At the PBEsol ΔSCF on r2SCAN+rVV10 geometries level, a surface Hf atom (bonded to 6 O, and to Cl of the adsorbate; 3.9 Å below the adsorbate-free surface's top heavy atom) beside intact adsorbed TiCl4 on amorphous HfO2 with 6.7 F atoms/nm² (0.84 nm⁻² coverage) (remark: its lab check passed, but had no case like this; one small patch, and a learned potential made the glass; the surface is metastable, as it has a lower form; its calibration, in a metal, may not carry over; a bond of the surface opens; less sure for a transition metal in a compound) shows a Hf 4f7/2 binding energy (referenced to the vacuum level of the adsorbate-free surface, calibrated to one measured line) of 22.04 eV.